1. gaseous LaF: ωB97M(2)//PBE0-D3(BJ) E(triplet) − E(singlet) 21.0 kJ/mol
2. gaseous Ru(CH3O)Cl3: ωB97M-V//ωB97X-D3(BJ) (remark: a ground state's spin is unsure) singlet–triplet splitting E(T) − E(S) 21.7 kJ/mol, energy of the quintet relative to the singlet 30.2 kJ/mol
3. gaseous [WEt5]2: ωB97M-V//PBE0-D3(BJ) (remark: spin-contaminated; a ground state's spin is unsure) E(triplet) − E(singlet) 6.2 kJ/mol
4. gaseous PtO(CH3)2(cod), cod: 1,5-cyclooctadiene: PBE0-D3(BJ)//ωB97X-D3(BJ) (remark: a species has a lower, rearranged form) singlet–triplet splitting E(T) − E(S) 34.0 kJ/mol
5. gaseous Ni(guan)2, guan: N,N'-diisopropyl-2-dimethylamidoguanidinato: r²SCAN-D4//PBE0-D3(BJ) (remark: a ground state's spin is unsure) E(triplet) − E(singlet) 23.5 kJ/mol
6. gaseous Ru(allyl)2: PBE0-D3(BJ) (remark: a ground state's spin is unsure) E(triplet) − E(singlet) 2.8 kJ/mol
7. gaseous Os(CO)3: ωB97M(2)//PBE0-D3(BJ) E(triplet) − E(singlet) 54.4 kJ/mol
8. gaseous LaBr: r²SCAN-D4//PBE0-D3(BJ) (remark: a ground state's spin is unsure) E(triplet) − E(singlet) -3.3 kJ/mol
9. gaseous WF4: r²SCAN-D4//PBE0-D3(BJ) E(triplet) − E(singlet) 46.2 kJ/mol
10. gaseous RhH(acac)(NH2), acac: acetylacetonate: ωB97M-V//ωB97X-D3(BJ) singlet–triplet splitting E(T) − E(S) 28.2 kJ/mol
11. gaseous WO2: r²SCAN-D4//ωB97X-D3(BJ) (remark: spin-contaminated) singlet–triplet splitting E(T) − E(S) 6.9 kJ/mol
12. gaseous CoH(NH2)(CO)2(NO): PW6B95-D3(BJ)//ωB97X-D3(BJ) (remark: spin-contaminated; a species has a lower, rearranged form) singlet–triplet splitting E(T) − E(S) 32.3 kJ/mol
13. gaseous NiH(CH2CHCH2): PBE0-D3(BJ)//ωB97X-D3(BJ) singlet–triplet splitting E(T) − E(S) 21.4 kJ/mol
14. gaseous HfCl2: ωB97M-V//PBE0-D3(BJ) (remark: spin-contaminated) E(triplet) − E(singlet) 50.7 kJ/mol
15. gaseous Ge(nacnac)2, nacnac: N,N'-dimethyl-2,4-pentanediiminato: ωB97M(2)//PBE0-D3(BJ) (remark: a ground state's spin is unsure) E(triplet) − E(singlet) 2.0 kJ/mol
16. gaseous Mo(NH2)4: ωB97M(2)//PBE0-D3(BJ) E(triplet) − E(singlet) 40.6 kJ/mol